Calculated properties

[r²SCAN+SOC] tetragonal indium gold antimonide (InAu2Sb) (P4/mmm, #123), (110)-oriented surface, 8.4 Å thick (remark: doubtful): work function = 4.30 eV
[PBEsol] orthorhombic VPt2Pd6 intermetallic (Fmmm, #69), (100)-oriented surface, 3.8 Å thick: work function = 5.15 eV
[r²SCAN+D3(BJ)] monoclinic titanium tin selenide (TiSnSe4) (C2/m, #12), 2D form, 1-layer-thick film (remark: doubtful: the cells may differ in a second way, such as a distortion that only some of them made, so their differences needn't come from the stated change): work function = 6.00 eV
[PBEsol] tetragonal SrCo2PAs(100) (I4mm, #107), 5.7 Å thick: work function = 3.94 eV
[HSE06] YZrSe3 (P21/m), (010) surface, 5.7 Å film: work function = 4.28 eV
[OFR2] monoclinic La2PdAl2 intermetallic (C2/m, #12), (001)-oriented surface, 9.2 Å thick (remark: doubtful: the cells may differ in a second way, such as a distortion that only some of them made, so their differences needn't come from the stated change): work function = 2.85 eV
[PBEsol] Sc2AlN3 (P21/m), (100) surface, 16.0 Å film: work function = 3.53 eV
[PBEsol] tetragonal barium thulium copper oxide (Ba2TmCu3O6) (P4/mmm, #123), (101)-oriented surface, 3.6 Å thick: work function = 3.98 eV
[r2SCAN] rhombohedral platinum nickel fluoride (PtNiF2) (R-3m, #166), (11-20)-oriented surface, 8.4 Å thick: work function = 4.46 eV
[r2SCAN] ordered W0.5Mo0.5Ge2, slab cut parallel to the (110) plane, roughly 9 angstroms thick: work function = 4.35 eV
[PBEsol] TiCo2NiSi2 (P21/m), (010) surface, 3.6 Å film: work function = 4.65 eV
[PBEsol] Sc3MnC3 (Cmcm), (001) surface, 4.7 Å film: work function = 3.47 eV
[optB88-vdW] Ta4SnC2P, slab cut parallel to the (11-20) plane, ~8 Å thick, indexed on the ordered crystal's axes: work function = 4.44 eV
[MS0] rhombohedral scandium hafnium phosphide (ScHfP2) (R-3m, #166), (10-10)-oriented surface, 6.4 Å thick: work function = 4.03 eV
[HSE12] tetragonal Fe4Pd5 intermetallic (I4/mmm, #139), (100)-oriented surface, 8.0 Å thick: work function = 4.12 eV
[HSE06] zirconium rhodium nitride (Zr3RhN), slab cut parallel to the (110) plane, approximately 9 Å thick, indexed in the ordered unit cell, with Hf on the outermost Zr sites (remark: doubtful: this k-mesh is coarse for a metal): work function = 3.44 eV
[HSE06] monoclinic zirconium titanium tantalum nitride (Zr3Ti2TaN6) (C2/m, #12), (010)-oriented surface, 14.0 Å thick: work function = 2.67 eV
[mBEEF] CoPt4 intermetallic, slab cut parallel to the (10-11) plane, ~7 Å thick ({733} of the parent cubic lattice): work function = 5.70 eV
[vdW-DF3-opt1] tetragonal Ti4AgAl5 intermetallic (P4/mmm, #123), (110)-oriented surface, 6.0 Å thick: work function = 4.26 eV
[r2SCAN] rhombohedral Zr6Fe7 intermetallic (R-3m, #166), (10-11)-oriented surface, 8.5 Å thick: work function = 3.50 eV
[r²SCAN+rVV10] rhombohedral BaPtAl2 intermetallic (R3m, #160), (11-20)-oriented surface, 10.9 Å thick: work function = 3.09 eV
[HSE06] monoclinic SnSi8C(010) (Cm, #8), 5.6 Å thick (remark: doubtful: the run may have ended in a false, metastable or unconverged electronic or spin state): work function = 4.80 eV
[v2-sregTM] HfZrC (P3m1), (11-20) surface, 6.5 Å film: work function = 3.30 eV
[PBEsol] Au2Cu3Al2 (C2/m), (001) surface, 12.6 Å film: work function = 4.32 eV
[LDA] nickel tantalum sulfide (NiTa2S6), neutral Va_S (next to 1 Ni and 2 Ta) in a sheet, 27-atom simulation cell: work function = 5.78 eV
[rVV10] orthorhombic AuF2 (gold difluoride) (Cmce, #64), 2D form, number of layers: 4: work function = 6.57 eV
[HSE06] cubic TaMoNiAl intermetallic (F-43m, #216), (110)-oriented surface, 8.7 Å thick: work function = 4.44 eV
[HSE06] tetragonal ordered Hf0.5Ti0.5TaGe(100) (I4mm, #107), 5.7 Å thick: work function = 3.99 eV
[r²SCAN+rVV10] monoclinic TiSnSe2Te2 (P2/m, #10), 2D form, 1-layer-thick film (remark: doubtful): work function = 5.48 eV
[LDA] W7Cr6 (R-3m), (10-11) surface, 12.4 Å film: work function = 4.29 eV
[PBEsol] MgHf2Ir3 (P4/mmm), (101) surface, 9.0 Å film: work function = 3.83 eV
[BEEF-vdW] orthorhombic Ba2Pt3 intermetallic (Cmce, #64), (110)-oriented surface, 9.7 Å thick: work function = 3.11 eV